- the reactant complex of the gas-phase ligand exchange Pt(acac)2 + Al(CH3)3 → Pt(acac)(CH3) + Al(acac)(CH3)2, singlet; acac: acetylacetonate: PBE0-D3(BJ)//ωB97X-D3(BJ) (remark: not checked against measurements) ΔH(298 K) relative to separated reactants -57.8 kJ/mol